Calculated properties

PBEsol gives Ir$_{2}$Co$_{2}$RhAl$_{5}$ in C2/m an average of the 14 shortest interatomic distances from the Rh site of 2.712 Å.

r²SCAN gives CoNi$_{2}$Rh$_{3}$Al$_{6}$ in Pm an average of the 14 shortest interatomic distances from the Rh site of 2.717 Å.